- lithium aluminum diselenide [Pna21]: r²SCAN net magnetic moment μ 0.00 μB/atom
- Y3HfN4 [Cmmm]: r²SCAN net magnetic moment μ 0.00 μB/atom
- Ni$_3$RhGa$_4$ [R3]: PBEsol ΔH$_f$ -0.48 eV per atom
- CuZn$_3$InS$_5$ [P1]: r2SCANh (remark: without LO-TO splitting) highest phonon wavenumber at q = 0 (without LO–TO splitting) 352 1/cm
- Sc$_3$Ni$_4$Ge$_4$ [Immm]: r²SCAN electron–phonon coupling constant times mean square phonon energy (r2SCAN, including any spin–orbit correction) 131 meV², logarithmic moment ω$_{log}$ of the Eliashberg spectral function at the r2SCAN level, after any spin-orbit correction 18.7 meV, pair-breaking current density in the absence of defects 0.00 MA/cm²
- Ni2Si [Pnma]: r²SCAN bulk modulus K 215 GPa [expt.: bulk modulus = 147 GPa (orthorhombic Pbnm, x-ray diffraction)]
- Dy$_2$SiO$_5$ [C2/c]: PBE0, of the electrons alone, at long wavelengths Δn 0.023, n 1.781
- Nb$_2$BS [P6$_3$/mmc]: G0W0 from r2SCAN G0W0 electron lifetime at 2 eV 7.4 fs, hot-electron inelastic mean free path at 2 eV calculated with G0W0 2.94 nm, hot-electron inelastic mean free path at 5 eV calculated with G0W0 0.8 nm, inelastic lifetime τ of 2 eV holes in the G0W0 approximation 11.0 fs, hole IMFP at 2 eV (G0W0) 4.9 nm